Sr3GaSb3 (P2_1/c) | r2SCAN+rVV10 | mass per unit volume: 4.93 g/cm^3 | formation energy ΔEcp relative to the most competing phases: -27 meV per atom | cohesive energy (E_coh): 3.53 eV/atom; vs expt.: density = 4.92 g/cm³ (theoretical density from unit cell)